First-principles data

Task: estimate the r²SCAN result for the Bi2KTe4(10-14) surface (R-3m).
Answer: valence band maximum below the vacuum level 4.6 eV

Task: estimate the r²SCAN result for the BaNiO5Tm2(101) surface (P4/mbm) (no spin) (remark: 4f levels left out).
Answer: valence band maximum below the vacuum level 3.8 eV

Task: estimate the r²SCAN result for the N12P6SZn4(100) surface (I-43m).
Answer: valence band maximum below the vacuum level 5.5 eV

Task: estimate the r²SCAN+rVV10 result for the (110) surface of beta-PbO2 (P42/mnm).
Answer: valence band maximum below the vacuum level 7.8 eV

Task: estimate the r²SCAN result for the BaHo2O5Pd(101) surface (P4/mbm) (remark: 4f levels left out).
Answer: valence band maximum below the vacuum level 4.3 eV

Q: What does r²SCAN+rVV10 give for the BaO3Ti(10-10) surface (P6_3/mmc)?
A: The valence band maximum below the vacuum level is 4.4 eV.

Q: What does r²SCAN+rVV10 give for the HKSn2(11-20) surface (P3m1)?
A: The valence band maximum below the vacuum level is 4.0 eV.

Q: What does r²SCAN+rVV10 give for the NaCl-type OSr(100) surface?
A: The valence band maximum below the vacuum level is 3.8 eV.

Q: What does r²SCAN+rVV10 give for the Cs2NbO6V(001) surface (P2_1/m)?
A: The valence band maximum below the vacuum level is 6.2 eV.

Q: What does r²SCAN give for the (01-12) surface of delafossite AgLuO2 (R-3m)?
A: The valence band maximum below the vacuum level is 5.3 eV.

Task: estimate the r²SCAN+rVV10 result for the KN2Ta(100) surface (I-42d).
Answer: valence band maximum below the vacuum level 3.5 eV

Task: estimate the r²SCAN+rVV10 result for the BiNbRu(110) surface (F-43m).
Answer: valence band maximum below the vacuum level 4.2 eV

Task: estimate the r²SCAN+rVV10 result for the AuBa2BrO2(011) surface (Immm).
Answer: valence band maximum below the vacuum level 4.3 eV

Task: estimate the r²SCAN result for the (010) surface of TaON (Pca21).
Answer: valence band maximum below the vacuum level 6.7 eV

Q: What does r²SCAN+rVV10 give for the HgO6Sb2(0001) surface (P-31m)?
A: The valence band maximum below the vacuum level is 7.5 eV.

Task: estimate the r²SCAN+rVV10 result for the Cd3Cl16HgLi8(001) surface (P2/m).
Answer: valence band maximum below the vacuum level 8.4 eV

Task: estimate the r²SCAN+rVV10 result for the Ba2CuIO2(10-14) surface (R-3m).
Answer: valence band maximum below the vacuum level 3.9 eV

Q: What does r²SCAN give for the CuSbSr(10-10) surface (P6_3/mmc)?
A: The valence band maximum below the vacuum level is 3.5 eV.

Task: estimate the r²SCAN result for the NiS2(101) surface (Pnnm).
Answer: valence band maximum below the vacuum level 5.1 eV

Task: estimate the r²SCAN result for the (100) surface of HfSiO4 (I41/amd).
Answer: valence band maximum below the vacuum level 7.8 eV

Q: What does r²SCAN+rVV10 give for the Cl6K2Pb(0001) surface (P-31m)?
A: The valence band maximum below the vacuum level is 8.2 eV.

Q: What does r²SCAN give for the O6PaRe(101) surface (Fd-3m)?
A: The valence band maximum below the vacuum level is 7.5 eV.

Task: estimate the GGA-PBE result for the rock-salt CdSe(100) surface.
Answer: valence band maximum below the vacuum level 5.1 eV
Experimentally, CdSe (wurtzite, P63mc) has an ionisation energy of 6.62 eV (photothreshold).

Task: estimate the r²SCAN+rVV10 result for the orthorhombic BeN2Si(010) surface (Pna2_1).
Answer: valence band maximum below the vacuum level 6.6 eV

Q: What does r²SCAN+rVV10 give for the (103) surface of Ac2PoO2 (I4/mmm)?
A: The valence band maximum below the vacuum level is 3.4 eV.

Q: What does r²SCAN+rVV10 give for the B6Ba2CdO12(01-15) surface (R-3)?
A: The valence band maximum below the vacuum level is 5.8 eV.

Q: What does r²SCAN+rVV10 give for the KN3(01-12) surface (R-3m)?
A: The valence band maximum below the vacuum level is 5.1 eV.

Task: estimate the r²SCAN+rVV10 result for the 2H-CuO2Y(10-10) surface.
Answer: valence band maximum below the vacuum level 4.9 eV

Q: What does r²SCAN+rVV10 give for the cristobalite-like GeSe2(100) surface (I-42d)?
A: The valence band maximum below the vacuum level is 5.7 eV.

Q: What does r²SCAN+rVV10 give for the Cl4F3Pb2Tl(001) surface (C2/m)?
A: The valence band maximum below the vacuum level is 8.0 eV.

Task: estimate the rev-vdW-DF2 result for the Cl2F2Sn(001) surface (I4/mmm).
Answer: valence band maximum below the vacuum level 8.2 eV

Task: estimate the r²SCAN+rVV10 result for the (0001) surface of ScInTe2 (P-3m1).
Answer: valence band maximum below the vacuum level 4.0 eV